{"compound": "a 2-atom Pt cluster on TiN(111), with a full layer of F in the places of the next N", "system": "lowest form found, including any reaction with the surface", "method": "DFT (PBEsol)", "remark": "the same calculation in r2SCAN+rVV10 missed its lab check; may include a change of the surface itself; it reacts with the surface, and a lower structure may well be missing; an idealized termination", "energy released per atom when isolated adatoms aggregate into the cluster (positive if exothermic) [eV]": 0.55}
{"compound": "Mo_6 cluster on the bare (0001) surface of hexagonal La2O3", "system": "lowest form found, unreacted with the surface", "method": "rev-vdW-DF2", "remark": "the same calculation in r2SCAN+rVV10 missed its lab check", "energy released per atom when isolated adatoms aggregate into the cluster (positive if exothermic) [eV]": 3.29, "energy to remove one atom from the cluster as an isolated adatom [eV]": 4.42, "E_f/atom, referenced to the bulk metal [eV]": 2.29, "Eb = (E_slab + n E_atom − E_cluster/slab)/n [eV]": 4.47, "binding energy relative to separate adsorbed clusters of 4 and 2 atoms (positive if bound) [eV]": 3.63, "binding energy relative to separate adsorbed clusters of 3 and 3 atoms (positive if bound) [eV]": 4.09}
{"compound": "a 6-atom Zn cluster on Al(111)", "system": "lowest form found, unreacted with the surface", "method": "r2SCAN+rVV10", "remark": "this method missed its lab check; a larger cell may hold a lower, longer shape", "energy released per atom when isolated adatoms aggregate into the cluster (positive if exothermic) [eV]": 0.42, "energy to remove one atom from the cluster as an isolated adatom [eV]": 0.57, "E_f/atom, referenced to the bulk metal [eV]": 0.31, "Eb = (E_slab + n E_atom − E_cluster/slab)/n [eV]": 1.38, "binding energy relative to separate adsorbed clusters of 4 and 2 atoms (positive if bound) [eV]": 0.77, "binding energy relative to separate adsorbed clusters of 3 and 3 atoms (positive if bound) [eV]": 0.78}
{"compound": "6-atom indium cluster on oxygen-covered Mo(110) (1/2 monolayer, three-fold hollows, 2×1)", "system": "lowest form found, unreacted with the surface", "method": "r2SCAN+rVV10", "remark": "this method missed its lab check; a larger cell may hold a lower, longer shape", "energy released per atom when isolated adatoms aggregate into the cluster (positive if exothermic) [eV]": 0.12, "energy to remove one atom from the cluster as an isolated adatom [eV]": 0.24, "Eb = (E_slab + n E_atom − E_cluster/slab)/n [eV]": 2.86, "binding energy relative to separate adsorbed clusters of 4 and 2 atoms (positive if bound) [eV]": 0.20, "binding energy relative to separate adsorbed clusters of 3 and 3 atoms (positive if bound) [eV]": 0.06}
{"compound": "Co_2 cluster on Si(100)-(2×1) with Cl on both dimer atoms, one apiece", "system": "lowest form found, including any reaction with the surface", "method": "rev-vdW-DF2", "remark": "the same calculation in r2SCAN+rVV10 missed its lab check; an atom lies within the surface; the lowest form lies wholly beneath the top layer; it reacts with the surface, and a lower structure may well be missing", "energy released per atom when isolated adatoms aggregate into the cluster (positive if exothermic) [eV]": 0.13, "E_f/atom, referenced to the bulk metal [eV]": 1.01, "Eb = (E_slab + n E_atom − E_cluster/slab)/n [eV]": 4.16}